Calculations on Zn3SnSe2Te2 [#123] with PBEsol yield a N(E) within ~0.2 eV of E_F of 0.263 states/eV per atom.
With LDA (VWN), we obtain for Cu5Sn [Cmmm] (at 16 GPa) a N(E) within ~0.2 eV of E_F of 0.270 states/eV per atom.
Calculations on Fe3Al2Si [#164] (+2% biaxial strain in the (0001) plane) with PBEsol yield a N(E) within ~0.2 eV of E_F of 0.919 states/eV per atom, a spin polarization P close to the Fermi level of -40.86 %, a maximum local spin moment of 0.412 Bohr magnetons and a mean biaxial stress (tension positive) of 8.992 GPa.
With r2SCAN, we obtain for W5Rh [P4/mmm] (on the lattice of Cr5Rh) a N(E) within ~0.2 eV of E_F of 0.710 states/eV per atom, a Hill-averaged shear modulus G_H of 178.0 GPa, an E_VRH of 484.8 GPa, an elastic stiffness c11 of 772.7 GPa, an elastic stiffness c12 of 515.6 GPa and an elastic stiffness c13 of 498.4 GPa.
With LDA, we obtain for WTi2Mo2C5 [#160] (-3.6% biaxial strain in the (0001) plane) a N(E) within ~0.2 eV of E_F of 0.434 states/eV per atom.
With PBEsol, we obtain for Ti5Ta4Pt [#123] a N(E) within ~0.2 eV of E_F of 1.540 states/eV per atom.
Calculations on CsCoS2 [#71] (-2.25% biaxial strain in the (100) plane, other dimensions held) with r2SCAN yield a N(E) within ~0.2 eV of E_F of 0.389 states/eV per atom, a spin polarization P close to the Fermi level of 54.26 %, a maximum local spin moment of 2.444 Bohr magnetons, a strain energy of 3.730 meV/atom and a mean biaxial stress (tension positive) of -0.905 GPa.
With vdW-DF2, we obtain for Zr3O [#167] (+2% biaxial strain in the (11-20) plane) a N(E) within ~0.2 eV of E_F of 0.534 states/eV per atom, a strain energy of 7.778 meV/atom and a mean biaxial stress (tension positive) of 3.098 GPa.
With M06-SX, we obtain for Mg2LaInSi [#107] a N(E) within ~0.2 eV of E_F of 0.393 states/eV per atom.
Calculations on Hg2PoTe [#123] (+2% uniaxial strain along [110]) with MS-B86bl yield a N(E) within ~0.2 eV of E_F of 0.582 states/eV per atom, a mean Fermi speed of 8.318 10⁵ m/s, a strain energy of 2.889 meV/atom and an applied uniaxial stress (σ > 0 for tension) of 1.433 GPa.
Calculations on Ir2CuAl4 [#166] with r2SCAN yield a N(E) within ~0.2 eV of E_F of 0.236 states/eV per atom.
Calculations on PdAu2 [#12] (-3.6% uniaxial strain along [010]) with HSE06 yield a N(E) within ~0.2 eV of E_F of 0.229 states/eV per atom.
Calculations on IrNiAg3Pt2 [#8] with LDA yield a N(E) within ~0.2 eV of E_F of 1.221 states/eV per atom, a spin polarization P close to the Fermi level of -31.17 % and a maximum local spin moment of 0.600 Bohr magnetons.
Calculations on ScGe2 [#63] (+1.12% shear strain between [100] and [001]) with HSE06 yield a N(E) within ~0.2 eV of E_F of 0.315 states/eV per atom, a strain energy of 0.586 meV/atom and a τ_shear of 0.933 GPa.
Calculations on TaRh2 [Cmmm] (+1.5% biaxial strain in the (100) plane) with PBEsol yield a N(E) within ~0.2 eV of E_F of 0.536 states/eV per atom, a strain energy of 7.306 meV/atom and a mean biaxial stress (tension positive) of 5.250 GPa.
With PBEsol, we obtain for B2 UAs a N(E) within ~0.2 eV of E_F of 2.371 states/eV per atom, a mean Fermi speed of 1.381 10⁵ m/s, a spin polarization P close to the Fermi level of 81.24 %, a Hill-averaged shear modulus G_H of 32.21 GPa, an E_VRH of 88.20 GPa and an elastic stiffness c11 of 181.5 GPa.